Calculated properties

Calculations on bond cleavage in CH₃CH₂OH* yielding CH₃CHOH* and H* on the (111) facet of Rh after preadsorption of 1.9 C5H4Et per nm² (1.57 nm² cell) with RPBE//rev-vdW-DF2 yield a reverse Ea relative to isolated adsorbed products of 0.70 eV. With RPBE//rev-vdW-DF2, we obtain for CH₃CH₂OH* → CH₂CH₂OH* + H* on Ru(0001) with 1.9 nm⁻² of preadsorbed 1,3-cyclohexadiene (1.59 nm² cell, chd: 1,3-cyclohexadiene) a reverse Ea relative to isolated adsorbed products of 0.85 eV. With optB88-vdW//rev-vdW-DF2, we obtain for the reaction H2* → 2 H* on Ir(111) precovered with 5.8 N per nm² (1.03 nm² cell) (remark: the same calculation in rev-vdW-DF2 missed its lab check on clean surfaces' barriers; the saddle is mainly another motion than the bond's breaking) a reverse Ea relative to isolated adsorbed products of 0.78 eV and an ETS relative to the gas-phase reactant of -0.04 eV. Calculations on the dissociation of adsorbed Si₃H₈ into adsorbed SiH₃SiHSiH₃ and H on the F-covered, Si-terminated Mo₃Si(110) surface (14.8 F nm⁻²) (1.35 nm² cell) with RPBE//rev-vdW-DF2 (remark: the surface itself rearranges; the layer rearranges into a lower form than its reference; counts from the reactant's rearranged layer; may include a further rebuilding of the surface) yield a reverse Ea relative to isolated adsorbed products of 1.01 eV. Calculations on the dissociation of adsorbed HCOOH to adsorbed HCO and OH on the Mo(321) surface with CO preadsorbed at a coverage of 9.0 nm⁻² (1.11 nm² cell) with rev-vdW-DF2 (remark: this method missed its lab check on clean surfaces' barriers; the layer rearranges into a higher form than its reference, and a lower one may exist; the layer has a lower arrangement that the search missed; the barrier may be too high, as the path starts above the reactants' lowest state; the search may have missed a lower arrangement of the layer) yield a reverse Ea relative to isolated adsorbed products of 1.63 eV.